Al1 La2 Pd3 Si4 [No. 115]; r2SCAN; K0: 121 GPa
YAgZn4 [P6/mmm]; r2SCAN; K0: 85 GPa
Ag1 Al4 In1 Te8 [No. 5]; r2SCAN+rVV10; K0: 33 GPa
W3Mo4Cr [P4/mmm]; r2SCAN; K0: 263 GPa
La4ZnSi3 [Pmm2]; r2SCAN; K0: 62 GPa
Ag1 Au3 Mg4 [No. 166]; r2SCAN; K0: 86 GPa
SrPdAl2 [Cmcm]; r2SCAN; K0: 57 GPa
La2Pd4Al3Sn [P-4m2]; r2SCAN; K0: 104 GPa
B1 O2 Tl1 [No. 76]; r2SCAN; K0: 22 GPa
Mg4 Ni3 Pd1 [No. 166]; r2SCAN; K0: 98 GPa
NbMnFeGa [F-43m]; r2SCAN; K0: 145 GPa
Cu4 Ge3 La2 Zn1 [No. 115]; r2SCAN; K0: 100 GPa
CuMgO2 [I41/amd]; r2SCAN; K0: 153 GPa
ZrW6Mo [P4/mmm]; r2SCAN; K0: 273 GPa
Mg2Pd2Bi [P4/mbm]; r2SCAN; K0: 86 GPa
Ba1 Cr2 O8 Sr1 [No. 148]; r2SCAN; K0: 48 GPa
Fe1 Ni1 Si1 [No. 62]; r2SCAN; K0: 173 GPa
Sc6MnGa5 [Immm]; r2SCAN; K0: 80 GPa
Fe1 Pd8 [No. 139]; r2SCAN; K0: 186 GPa
Co1 Ga2 La2 [No. 2]; r2SCAN; K0: 53 GPa
chalcopyrite InGaP2 [I-42d]; r2SCAN; K0: 77 GPa
Te1 Zr1 [No. 129]; r2SCAN+rVV10; K0: 53 GPa
YMg11Cu [C2/m]; r2SCAN; K0: 45 GPa
VFeAl [I4mm]; r2SCAN; K0: 125 GPa
Ca3 Co1 Ir1 O6 [No. 15]; r2SCAN+U; K0: 128 GPa
Ga5 N1 Sr6 [No. 167]; r2SCAN; K0: 38 GPa
Ca2 Cu1 Pt3 [No. 166]; r2SCAN; K0: 129 GPa
Ba1 Ir1 Sn2 [No. 63]; r2SCAN; K0: 65 GPa
Mo1 Nb2 Se4 Te2 [No. 160]; r2SCAN+rVV10; K0: 43 GPa
La1 Pd5 Sc4 [No. 123]; r2SCAN; K0: 109 GPa
Ag1 Au1 F6 [No. 149]; r2SCAN; K0: 38 GPa
Ca3 N6 Nb1 Zr2 [No. 12]; r2SCAN; K0: 185 GPa